Computed values

aqueous [Rh(NH2OH)(H2O)5]³⁺, octahedral, singlet, ligand bound by 1 amine N, protonated at O on N; ligand, in any protonation state: hydroxylamine by B3LYP-D4/C-PCM with no outer waters -> Rh–N_amine bond distance 2.021 Å, r_min(Rh–O_water) 2.043 Å, longest Rh–water bond distance 2.088 Å